When the Ca₂ScGaO₅ (001) surface [Pnma, no. 62] is calculated with r²SCAN, the surface energy is 1.2 J/m^2.
When the (120) surface of HgBe3Te4 [Pmn21] is calculated with r2SCAN+rVV10, the VBM depth below vacuum is 5.4 eV.
We ran r²SCAN on SiS₂F₁₂ [R-3, no. 148] and found that its high-frequency dielectric constant ε∞ (r2SCAN) is 2.12.
We ran r²SCAN on Hf₃Hg₂C₂ [R-3m, no. 166] and found that its area-weighted mean surface energy from the Wulff construction is 1.39 J/m^2, its relative area of the most exposed facet family in the Wulff construction is 38 %, its flatness of the Wulff construction is 1.5, its elongation of the equilibrium crystal shape is 1, its sphericity Ψ of the equilibrium particle shape is 0.85 and its formation energy of a 5 nm nanoparticle is -0.547 eV/atom.
When Hf4C3O [Pm-3m] is calculated with GGA-PBEsol, the bulk modulus B0 is 252 GPa.
We ran r2SCAN+U on NiCoSiO₄ [Imma, no. 74] and found that its max. atomic moment is 2.61 μ_B, its μ_0M_s is 0.00 T and its lowest energy among non-FM spin configurations, referenced to FM is -1 meV per magnetic atom.
When the Ca₇Mg₁₆BeF₄₈ (20-1) surface [Pm, no. 6] is calculated with r²SCAN, the surface energy is 0.6 J/m^2.
We ran r²SCAN on W₂O₃(BO₃)₂ [R-3c, no. 167] and found that its high-frequency dielectric constant ε∞ (r2SCAN) is 4.66.
We ran r2SCAN+D4 on CuSb₂Te [P-3m1, no. 164] and found that its average volume per atom is 27 A^3/atom.
When Hg₂In₄Sn₂SeS₁₁ [C2/m, no. 12] is calculated with r2SCAN+rVV10, the average volume per atom is 24 A^3/atom.
We ran r2SCAN+rVV10 on the cubic perovskite cesium magnesium fluoride (110) surface and found that its surface energy is 0.6 J/m^2.
We ran RPBE on ZrWGe₄ [P6₄22, no. 181] (slab: large) (remark: +0.04 eV on another face) and found that its RPBE adsorption energy difference E_ads(H) − E_ads(N) is 0.44 eV.